r²SCAN predicts that MgZr₄N₃ (space group P6₃/mmc) (no spin) has a theoretical density of 5.97 g/cm³, an E_coh per atom of 6.32 eV atom⁻¹ and a N(EF) of 0.494 per eV per atom.

r²SCAN predicts that Mo₂Ir₂PtB₅ (space group Amm2) has a theoretical density of 12.58 g/cm³, a formation energy with respect to competing phases of 217 meV/atom, an E_coh per atom of 6.39 eV atom⁻¹ and a N(EF) of 0.30 per eV per atom.

r2SCAN+rVV10 predicts that CdAsO₂Cl (space group P2₁/m) has a theoretical density of 5.10 g/cm³, a formation energy with respect to competing phases of 11 meV/atom and an E_coh per atom of 3.64 eV atom⁻¹.

r2SCAN+rVV10 gives HgTe (space group F4̄3m) a theoretical density of 7.84 g/cm³, a formation energy with respect to competing phases of -157 meV/atom, an E_coh per atom of 1.78 eV atom⁻¹ and a N(EF) of 0.00 per eV per atom. When it is measured, the density is 8.17 g/cm³ and the cohesive energy is 1.6 eV per atom (298 K).

r²SCAN predicts that LaPdSi₃ (space group I4mm) has a theoretical density of 5.95 g/cm³, a formation energy with respect to competing phases of 5 meV/atom, an E_coh per atom of 5.13 eV atom⁻¹ and a N(EF) of 0.25 per eV per atom.

r²SCAN gives LiAlSi2O6 (space group C2/c) a theoretical density of 3.17 g/cm³ and an E_coh per atom of 6.18 eV atom⁻¹. In experiments on LiAlSi2O6 (C2/c), the density is 3.16 g/cm³ (spodumene).

r²SCAN predicts that ZnZrF₆ (space group R3̄) has a theoretical density of 3.82 g/cm³, a formation energy with respect to competing phases of 15 meV/atom and an E_coh per atom of 5.04 eV atom⁻¹.

r2SCAN+rVV10 predicts that YCu₄Zn₂ (space group I4/mmm) has a theoretical density of 7.89 g/cm³, a formation energy with respect to competing phases of 19 meV/atom, an E_coh per atom of 3.69 eV atom⁻¹ and a N(EF) of 0.46 per eV per atom.

r²SCAN predicts that Pb₇GaTi₈O₂₄ (space group P4mm) has a theoretical density of 7.14 g/cm³, a formation energy with respect to competing phases of 52 meV/atom and an E_coh per atom of 5.73 eV atom⁻¹.

r²SCAN gives La₃Mg₂Pd₃In (space group Ama2) a theoretical density of 6.88 g/cm³, an E_coh per atom of 4.07 eV atom⁻¹ and a N(EF) of 0.532 per eV per atom.

r²SCAN gives Sc₂₃Al₄₀SbO₉₆ (space group C222) a theoretical density of 3.92 g/cm³, a formation energy with respect to competing phases of 36 meV/atom and an E_coh per atom of 6.64 eV atom⁻¹.

r²SCAN gives spinel Ni₂GeO₄ a theoretical density of 6.07 g/cm³, a formation energy with respect to competing phases of -47 meV/atom and an E_coh per atom of 5.01 eV atom⁻¹.